First-principles data

formula, symmetry, case, method, calculated VBM–CBM gap [eV]
PtScGe, #62, "(001) surface, 7.4 Å film", HSE03, 0.00